Within PET-OMat-S+D3(BJ) (machine-learned potential), ordered Hg0.2Zn0.8S (space group I-4) is found to have a bulk elastic modulus of 72 GPa. CdPd2Sc (space group Fm-3m) was studied in DFT-PBEsol, where its bulk elastic modulus equals 132 GPa. Ru3Ta (space group I4/mmm) was studied in DFT-PBEsol, where its bulk elastic modulus equals 304 GPa. Within HISS, ZnSc2LaN (space group P4/mmm) is found to have a bulk elastic modulus of 92 GPa. Within DFT-r2SCAN, Pt12Zn3Mn (space group Im-3m) is found to have a bulk elastic modulus of 233 GPa. Within DFT-PBEsol, C4H14I2CoN2O6 (space group P2_1/c) is found to have a bulk elastic modulus of 11 GPa. ZnSr2GeN (space group P2_1/m) was studied in DFT-PBEsol, where its bulk elastic modulus equals 51 GPa. Within DFT-HSE06, TiCo2Al5 (space group I4/mmm) is found to have a bulk elastic modulus of 142 GPa. HgNi2Co (space group P4/mmm) (at the lattice parameters of CoNi2Zn) was studied in DFT-PBEsol, where its bulk elastic modulus equals 371 GPa. Co2La2MgLiSi4 (space group C222) was studied in PET-OMat-S (machine-learned potential), where its bulk elastic modulus equals 90 GPa. Within MACE-MPA-0 (machine-learned potential), PbSn4O9 (space group C2) (remark: doubtful: the cell is unstable against strain in DFT) is found to have a bulk elastic modulus of 75 GPa. Ga2In3BP6 (space group P3m1) was studied in PET-OMAD-S (machine-learned potential), where its bulk elastic modulus equals 74 GPa.